Co(0001) slab carrying a complete H adlayer in the fcc hollows, Mo(CO)6 adsorbed, slab cell with a surface area of 0.84 nm² | r2SCAN+rVV10 | nearest-neighbour distance from the molecule's O to surface Co: 3.47 Å | net molecular charge in the adsorbed state (Bader partitioning): -0.04 e